DFT results

B82-Zr2Al by rev-vdW-DF2 -> shortest Al-Zr distance 2.822 Å, shortest Zr-Zr distance 2.947 Å